Computed values

When dissociative electron capture by gaseous WI₅ to give WI₄ + I⁻ is calculated with PBE0-D3(BJ)//ωB97X-D3(BJ) (remark: not checked against measurements), the thermodynamic threshold energy at 0 K is -1.70 eV.
We ran B2GP-PLYP-D3(BJ)//ωB97X-D3(BJ) on electron attachment to an isolated Lu(OH)₃ molecule with dissociation into neutral Lu(OH)₂ and the OH⁻ anion (remark: not checked against measurements) and found that its thermodynamic threshold energy at 0 K is 3.38 eV.
We ran PBE0-D3(BJ)//ωB97X-D3(BJ) on the gas-phase dissociative ionization e⁻ + MgBr2 → MgBr⁺ + Br + 2 e⁻ (remark: not checked against measurements) and found that its thermodynamic threshold energy at 0 K is 11.71 eV.
When the reaction TaCl₅(g) + e⁻ → TaCl₄⁻(g) + Cl(g) is calculated with PBE0-D3(BJ)//ωB97X-D3(BJ) (remark: not checked against measurements; a ground state's spin is unsure), the thermodynamic threshold energy at 0 K is 1.84 eV.
When the electron-induced loss of a singly charged bromine cation from gas-phase InF₂Br leaving neutral InF₂ and 2 free electrons is calculated with r²SCAN-D4//ωB97X-D3(BJ) (remark: not checked against measurements), the thermodynamic threshold energy at 0 K is 14.90 eV.
We ran r²SCAN-D4//ωB97X-D3(BJ) on the gas-phase dissociative electron attachment e⁻ + BCl3(OH2) → BCl2(OH2)⁻ (as loosely held pieces) + Cl (remark: not checked against measurements) and found that its thermodynamic threshold energy at 0 K is 3.44 eV.
We ran B2GP-PLYP-D3(BJ)//ωB97X-D3(BJ) on the gas-phase dissociative electron attachment e⁻ + Si(OMe)(OEt) → Si(OEt)⁻ + OCH3 (remark: not checked against measurements) and found that its thermodynamic threshold energy at 0 K is 4.38 eV.
We ran PBE0-D3(BJ)//ωB97X-D3(BJ) on the EI fragmentation HfF₃(OH) + e⁻ → [OH]⁺ + HfF₃ + 2e⁻ (gas phase) (remark: not checked against measurements) and found that its thermodynamic threshold energy at 0 K is 18.57 eV.